Computed values

Formula  Symmetry  Functional  Mean local plus induced spin moment per Fe atom [μ_B]
ErCu3Fe4O12  Im-3  r2SCAN  4.62